DFT results

Calculations on Ag3 Au1 In1 in Pnma with r2SCAN yield a mean formation energy of a set of vacancies of 0.44 eV.

Calculations on v_Bi^0 in BiBO3 (bismuth orthoborate) in P2_1/c with r2SCAN yield a vacancy-induced change in total magnetic moment of 1 Bohr magnetons.

With G0W0@r²SCAN, we obtain for K3Ta(O2)4 (potassium tetraperoxotantalate) in I-42m a calculated fundamental band gap from G₀W₀ of 6.82 eV.

Calculations on chalcopyrite CdGeP2 in I-42d with r2SCAN yield an electron density-of-states effective mass of 0.10 m₀, a DOS effective mass m_d* for holes of 0.35 m₀, a ⟨m_h*⟩ (r²SCAN) of 0.34 m₀, a minimum CB to CB+1 separation ΔE_min around the CBM of 0.43 eV, a lightest principal electron mass of 0.10 m₀ and an effective electron mass m_n* in the direction of largest mass of 0.12 m₀.

With r2SCAN, we obtain for the (11-20) surface of PbMgO3 in R-3 (against: InP) a depth of the valence band maximum below the vacuum level in semilocal DFT of 7.76 eV and an electron affinity (semilocal DFT) of 6.23 eV.

Calculations on Cu16 Ra1 Se32 Si8 Sr7 in I222 with r²SCANh yield an average volume per atom of 23.9 Å³ per atom.

Calculations on Al1 Bi1 Mg14 in P-6m2 with r2SCAN yield a total magnetic moment per atom of 0.00 Bohr magnetons per atom.

Calculations on GeSi2Se6 in Fdd2 (start: r²SCAN) with GW (G0W0@r²SCAN) yield a calculated E_gap of 3.34 eV.

Calculations on LaP3O9 in C2221 with r2SCAN yield an electronic dielectric permittivity ε_el (r2SCAN meta-GGA) of 2.67.

With r2SCAN, we obtain for Sb2 Si1 Te4 in R-3m a G-modulus of 19 GPa and an elastic modulus (E) of 44 GPa.

With r2SCAN, we obtain for N6 Ta3 Y1 in P2_1/m a calculated E_gap of 0.54 eV.

Calculations on a CaBe2Ge2-type LaNi2As2(100) slab (slab: large) with RPBE yield a RPBE adsorption energy of O of -1.212 eV.

With r²SCAN+rVV10, we obtain for Li2CaSiSe4 in I-42m an average volume per atom of 22.2 Å³ per atom.

Calculations on Ge (germanium) with r²SCAN+rVV10 yield an elongation of the Wulff shape of 1, an equilibrium morphology flatness of 1, a mean surface energy of the equilibrium morphology of 1.28 J/m^2, a 5 nm particle formation energy of 0.220 eV/atom, a sphericity of the equilibrium crystal shape of 0.98 and an area fraction of {001} facets in the Wulff shape of 3.8 %. Experiment gives Ge (Fd-3m) a surface energy of 1.06 J/m² ({111} implied).

With HSE06, we obtain for CaMgGeO4 in Pnma a calculated smallest valence-to-conduction band separation at the same k-point of 5.60 eV.

With G0W0@r²SCAN (with r²SCAN's spin-orbit coupling added), we obtain for Be1 Cd1 O2 in I-42d a calculated spin-orbit-corrected G0W0 minimum direct gap of 3.53 eV and a calculated G₀W₀+SOC gap difference E_g(direct) − E_g(fundamental) of 0.11 eV.